Simulation summary

According to r²SCAN+SOC, the neutral Ir_Ga defect in Ga2IrHf5 [Fmmm, No. 69] (relative to the pure elements, supercell of 32 atoms) (remark: doubtful: it includes the strain energy of another functional's geometry) has a defect formation enthalpy ΔHf of -0.95 eV. At the DFT (r2SCAN) level, a neutral Li interstitial in KInP [C2/m] (36-atom cell, from the pure elements) (remark: doubtful) shows a defect formation enthalpy ΔHf of 0.85 eV.